Calculated properties

Task: estimate the r2SCAN result for an O atom (bonded to 3 Ga; 2.89 Å from the defect) at an O vacancy (charge +2; the missing O was bonded to 3 Ga; nearest metals Ga at 2.3 Å, Ga at 2.3 Å, Ga at 2.5 Å, Ga at 3.1 Å and Ga at 3.1 Å) in amorphous form of Ga2O3 (remark: not checked against measurements; a learned potential made the glass; without the cell's charged background, about 0.2 eV higher per unit of positive charge; with the core hole its sign may differ).
Answer: initial-state O 1s core-level shift (CLS) from the mean O binding energy in the defect-free film 0.85 eV and O 1s binding energy shift in the initial-state approximation, relative to the same atom without the defect 0.62 eV

Task: estimate the transition-state theory on rev-vdW-DF2//r²SCAN+rVV10 result for the reaction O-H* + AlHMe2 → O-AlMe2* + H2 (first ligand exchange) on hydroxylated monoclinic HfO2(-111), with 2.3 terminal OH and 2.3 bridging OH per nm² (1.31 nm² cell) (remark: r2SCAN+rVV10 missed its lab check on barriers).
Answer: lg(k/s⁻¹) for passage over the barrier from the adsorbed state at 100 °C 4.3, lg(k/s⁻¹) for passage over the barrier from the adsorbed state at 200 °C 6.3, lg(k/s⁻¹) for passage over the barrier from the adsorbed state at 300 °C 7.6 and lg(k/s⁻¹) for passage over the barrier from the adsorbed state at 400 °C 8.5

Task: estimate the BEEF-vdW on rev-vdW-DF2 geometries result for an ordered monolayer of the thiol C11H22S (R-SH → RS* + H*, R = undec-10-enyl, H* on a surface anion) on bare SnO2(110) in the rutile structure (packing density 3.11 molecules/nm², 2 per supercell) (remark: not checked against measurements; sensitive to the slab's thickness).
Answer: per-molecule reaction energy ΔEr (from the uncoated surface and gaseous reactant, ΔEr < 0 favorable) -2.11 eV

Q: What does r2SCAN give for a Zn atom (bonded to 5 O; 3.69 Å from the defect) at an O vacancy holding one H (charge -1; as H on metal; the missing O was bonded to 2 In and 1 Zn; nearest metals In at 1.5 Å, In at 1.8 Å, Zn at 2.1 Å, Ga at 3.3 Å and Zn at 3.5 Å) in reduced-density amorphous InGaZnO4 (ρ = 5.24 g cm⁻³) (remark: such values missed their lab check; a learned potential made the glass; it may ionize in a larger cell; metals trap two of the electrons, and in HSE06 such forms are almost never as stable as charge +1)?
A: The ⁶⁷Zn NMR quadrupolar coupling parameter C_Q is -27.3 MHz and the asymmetry ηQ of the quadrupole coupling tensor is 0.33.

Q: What does ωB97M-V//ωB97X-D3(BJ) give for the gas-phase ion-pair formation e⁻ + HfCl3(NMe2) → HfCl3⁻ + NMe2⁺ (rearranged) + e⁻ (remark: not checked against measurements)?
A: The 0 K thermochemical threshold energy is 8.63 eV.

Task: estimate the r2SCAN result for Fe diffusing interstitially in dititanium nitride (Ti2N) (P42/mnm) (remark: not checked against measurements).
Answer: migration energy along [001] 0.31 eV, upper bound on the migration barrier for three-dimensional diffusion 2.19 eV and highest saddle-point energy along the Fe diffusion path relative to bulk Fe 4.13 eV

Q: What does r2SCAN give for interstitially incorporated Y in amorphous Si2N2O (for q = +1, averaged over cells with only the lowest-energy site of each counted) (remark: a learned potential made the glass; the guest binds to a flaw of the glass in some cells)?
A: The net magnetic moment (spin) is 0.0 μ_B.

Task: estimate the r²SCAN+rVV10//rev-vdW-DF2 result for AlCl3 adsorbed on Al/Sc-terminated Al3Sc(111) precovered with 10.3 Sc per nm² (1.16 nm² cell) (remark: the same calculation in rev-vdW-DF2 missed its lab check on clean surfaces; may include the slab's own magnetism; the program warned about an electronic state; an adsorbed state may be short-lived; it may split as it lands).
Answer: adsorption energy, with more negative values meaning stronger binding -4.34 eV and adsorption energy penalty vs. the clean surface (positive = weaker binding) -2.49 eV

Q: What does DLPNO-CCSD(T)/CBS//B3LYP-D4 plus ωB97M-V/SMD solvation give for the aqueous cleavage of the Si-C bond of Si(OH)F2-CH2SiH3 (a cluster model of SiC or SiCO) by two HF (3 further explicit waters, etchant at 1 mol/L, its parts already together, an alternative to the lowest path found, associative path) (remark: this method missed its lab check)?
A: The Gibbs free energy of activation ΔG‡ at 25 °C for the greatest climb from the reactants or any previously reached minimum is 158.7 kJ mol⁻¹.

Task: estimate the HSE06 on r²SCAN+rVV10 geometries result for a two-layer ZrSSe-on-GaSe stack in AbbA BcA order, Se-Zr-S from the bottom within ZrSSe (site order bottom to top, uppercase = anion, coherently strained layers) (remark: not checked against measurements).
Answer: valence band maximum with respect to the top-side vacuum level, at 0.18 of the Γ→K distance -6.178 eV, layer 1 contribution to the VBM (layers counted from the bottom) 86 %, layer 2 contribution to the VBM (layers counted from the bottom) 14 %, CBM at M vs. vacuum (top surface) -4.958 eV, fraction of the CBM state localized on layer 1 from the bottom 0.00 % and fraction of the CBM state localized on layer 2 from the bottom 100 %

Task: estimate the r²SCAN molecular dynamics result for the recoil ejection of ZnCl from the surface of initially bare wurtzite ZnO(10-10), then modified (O replaced by 2 Cl: 0.7 per nm²) (kick along the outward normal to the group ZnCl as a whole with ligands that it shared with its neighbours, which has 2 Zn-O, 1 Zn-Cl and 1 Cl-Zn bonds to the surface and whose Zn lies 1.71 Å below the highest atom, 1.34 nm² cell at 0 K, one trajectory after a recoil of 7.225 eV, the departing fragment being the kicked atoms with any ligands that hung on them, less any that have broken away) (remark: may be off, as the trajectory didn't conserve energy well).
Answer: surface-normal kinetic energy of the escaping fragment at 202.6 fs 0.40 eV and surface-normal kinetic energy of the escaping fragment at 271.6 fs 0.55 eV

Task: estimate the HSE06//r²SCAN+rVV10 result for a single Zn adatom on monolayer MoSe2 (remark: the same calculation in r2SCAN+rVV10 missed its lab check on barriers).
Answer: minimum activation energy for surface diffusion by hopping 0.006 eV

Q: What does r2SCAN give for carbon diffusion along the (10-13)[1-210] symmetric tilt grain boundary in hexagonal close-packed ruthenium (remark: this method missed its lab check)?
A: The total activation energy for diffusion along [1-210] is 1.60 eV, the total activation energy for diffusion along [30-3-2] is 2.55 eV, the activation energy in the easiest direction minus the bulk value is 0.15 eV and the activation energy of the triple product sδD_gb minus that of bulk diffusion (easiest direction) is -1.19 eV.

Q: What does PBEsol on rescaled r²SCAN geometries give for Br diffusing interstitially in titanium aluminide (TiAl) (P4/mmm) (remark: not checked against measurements; run without spin, though r2SCAN would give the crystal moments)?
A: The Em (3D diffusion, without ZPE) is 1.76 eV and the ZPE-corrected 3D migration barrier (ZPE from r2SCAN) is 1.75 eV.

Q: What does r²SCAN+rVV10 give for a C atom (bonded to H and 2 C; C-C 1.37 to 1.44 Å) of intact adsorbed MgCp2 on amorphous SiO2 after drying, with 1.4 free OH/nm² and exposed, strained Si centers (0.69 nm⁻² coverage) (remark: one small patch, and a learned potential made the glass; the surface is metastable, as it has a lower form; partly dissociated, with a bond stretched by over 18%; at best metastable, as a reacted form is lower)?
A: The C–H bond length is 1.08 Å and the Δz above the uppermost heavy atom of the adsorbate-free surface is 2.5 Å.

Q: What does PBEsol at r²SCAN's lattice give for a vacancy–Si defect pair (Vac_{O}–Si_{Al}) in theta-aluminum oxide (charge -1, at a 3-fold site of O, C1 symmetry, atom: the defect's Si, with 3 O and 1 Al as neighbours)?
A: The largest wavenumber from the one-atom partial Hessian (rest of the lattice frozen) is 496 1/cm.